monoclinic HfO2 in P21/c, interstitial H next to interstitial N, charge -1, spin 1/2, about C1 symmetry, nucleus: N with 1 H at 1.01 Å and 3 Hf at 2.21 to 2.32 Å, part of the defect and with the most spin
functional: PBEsol on HSE06 geometries
remark: this charge is never the stable one; the sign means little, as η is near 1
¹⁴N NQCC: -2.51 MHz

loss of one H atom from adsorbed CH3CH(CH3)NCHCHNC(CH2)CH3 to the Al/Ni-terminated NiAl(110) surface, leaving CH3CH(CH3)NCHCHNC(CH)CH3* and H*
functional: rev-vdW-DF2
carbon-hydrogen distance in the activated complex (bond being broken): 1.76 Å
magnitude of the imaginary vibrational wavenumber at the saddle point, slab kept rigid: 725 cm-1
net Bader charge on the adsorbate in the activated complex: -1.98 e
ΔZPE‡ (forward): -0.14 eV

Co in Fm-3m, cubic, suspended 0.73 nm diameter [100]-oriented nanowire, 14 atoms/cell, 300 K, I ∥ wire axis
functional: r²SCAN on rescaled PBEsol geometries
remark: not checked against measurements
ballistic conductance: 7.35 G₀
specific ballistic conductance Gb/A: 1.32 ×10¹⁵ S/m²
bulk-normalized ballistic conductance per area: 1.05
σ/σ_bulk (same constant τ): 0.932
majority-spin fraction of the ballistic conductance: 46 %

Al(CH3CH(CH2)CH3)Cl2 adsorbate on RuAl(100) with Al termination
functional: rev-vdW-DF2
nearest-neighbour Al_ads–Ru_surf distance: 2.55 Å
nearest-neighbor distance from adsorbate Al to surface Al: 2.81 Å
nearest-neighbour Cl_ads–Al_surf distance: 2.38 Å
adsorbate Al–C bond length: 1.99 Å
maximum C-C bond length within the adsorbate: 1.54 Å
longest Al–Cl bond in the adsorbed species: 2.36 Å

interstitial O in amorphous InGaZnO4 (cooled at 270 K/ps), at a site where it rests at charge 0 as a peroxide ion, with O bonded to Zn at 2.00 Å, In at 2.07 Å, Ga at 2.30 Å, and O bonded to Ga at 1.95 Å, In at 2.31 Å, In at 2.56 Å
functional: r²SCAN
remark: a learned potential made the glass; not checked against measurements, and a related check on crystals missed; one site in one model; includes a lasting rearrangement of the glass
transition level ε(0/2−) measured from the VBM: 0.55 eV

bare (010) surface of NiSi (space group Pnma, b < a and b < c), C atom (in C4F5; bonded to 2 F and C) of reacted hexafluorobutadiene (split into C4F5 (on Ni and Si) and F (on Si)), 0.89 nm⁻² coverage
functional: r²SCAN ΔSCF on r²SCAN+rVV10 geometries
remark: not checked against measurements; the thin slab distorts; the surface is metastable, as it has a lower form; other products may be lower
C 1s CLS (reference: C bonded to 2 F and C in C4F6 gas, adsorbate-free surface WF added): -4.03 eV
initial-state term of ΔEB(C 1s) relative to C bonded to 2 F and C in gaseous C4F6 (adsorbate-free work function φ added to the surface EB): -1.12 eV
final-state term of the C 1s CLS (ref. C bound to 2 F and C in C4F6 gas, adsorbate-free surface WF added): -2.91 eV

unsaturated Si bond with three Si back-bonds near the SiO2/Si0.75Ge0.25(001) interface, Si0.75Ge0.25 being strained to Si, 0.8 Å into the Si0.75Ge0.25 from interface 2, total charge 0, reaction: Si• + H2O → Si-OH + H
functional: HSE06 + transition-state theory with a kT/h prefactor
remark: one path at one site in one model; the bonds that change differ from those named; the released atom ends up bonded, not free; not checked against measurements
log10 of the ZPE-corrected reverse rate constant in s⁻¹ at 125 °C: 2.2
log10 of the ZPE-corrected reverse rate constant in s⁻¹ at 400 °C: 6.8

TMA adsorbed on H-terminated Si(110) with one H per outermost Si atom, non-dissociative adsorption, θ = 0.80 nm⁻²
functional: HSE06-D3//r²SCAN+rVV10
remark: not checked against measurements; counts from the monomer, though the vapour can be largely dimers
adsorption energy, negative when adsorption is favourable: -0.55 eV

gas-phase dissociative ionization e⁻ + AsMe → As + CH3⁺ + 2 e⁻
functional: B2GP-PLYP-D3(BJ)//ωB97X-D3(BJ)
remark: not checked against measurements
thermochemical reaction threshold ΔE(0 K): 12.08 eV

tetragonal P4mm KNbO3(001) slab between two TiC(001) contacts held at the same potential, 17 cation planes thick, ending in NbO2, rock-salt TiC strained to fit the film, abrupt single-domain model, at the interface that the polarization points away from
functional: r²SCAN+rVV10
remark: not checked against measurements; the electrode is strained by up to 8.1%
areal density of contacts between oxygen in the film and titanium in the electrode: 12.7 per nm²
shortest distance from a film oxygen atom to an electrode titanium atom: 2.21 Å
mean contact distance between the film's oxygen and the electrode's titanium atoms: 2.21 Å
areal density of contacts between niobium in the film and carbon in the electrode: 6.3 per nm²
shortest distance from a film niobium atom to an electrode carbon atom: 2.22 Å
mean contact distance between the film's niobium and the electrode's carbon atoms: 2.22 Å

monoclinic ZrO2, interstitial magnesium atom (Mg_i)
functional: r²SCAN
remark: this charge state isn't settled
Bader charge on Mg for defect charge state q = 0: 1.65 e

an adlayer of EtCp on Ir(111), 1.61 nm² cell
functional: RPBE//rev-vdW-DF2
remark: not checked against measurements; a forced packing, past saturation
E_f per adsorbate at 4.3 nm⁻² (average, referenced to CH4(g) and H2(g)): 9.12 eV

SiC in P6_3mc, hexagonal, (0001) double Shockley stacking fault (6,2), polytype 4H (Ramsdell), Zhdanov stacking sequence running towards the Si face
functional: PBEsol on r²SCAN geometries
electron potential-energy step across the fault, towards the cation face: -0.250 eV

free-standing 2H-WSe2 monolayer with Pb at the Se site
functional: r²SCAN+rVV10
remark: such values missed their lab check
transition level ε(−/2−) measured from the VBM: 2.15 eV
transition level ε(−/2−) measured down from the CBM: -0.45 eV
(-1/-2) charge transition level relative to the vacuum level: -3.19 eV

orthorhombic Hf0.5Zr0.5O2 sandwiched between W(001) electrodes, W atom (bonded to 1 O at 2.17 Å and 8 W at 2.66 to 3.34 Å; in the electrode's outer plane that the polarization points towards) in a stack
functional: PBEsol ΔSCF on r²SCAN geometries
remark: atoms' shifts narrowly missed their lab check; one small model of the interface
W 4f7/2 core-level binding energy referenced to EF and calibrated against one experimental peak: 30.78 eV
W 4f CLS vs. mean BE inside the electrode: -0.26 eV
W 4f XPS shift (initial-state part, referenced to the average peak position inside the electrode): -0.09 eV
final-state relaxation contribution to the W 4f binding-energy shift with respect to the average line inside the electrode: -0.17 eV

quartz (SiO2) in P3_221, trigonal, phosphorus-for-oxygen substitution (PO), charge +1, spin 1, about C1 symmetry, nucleus: O with 2 Si at 1.59 to 1.64 Å, 3.09 Å from the atom with the most spin
functional: r²SCAN on HSE06 geometries
remark: the ground state is unsure; in a test radical the isotropic part was over 25% off the all-electron value
isotropic part of the ¹⁷O hyperfine tensor: -10.6 MHz
uniaxial hyperfine constant b of the oxygen-17 nucleus (A∥ = a + 2b): -4.14 MHz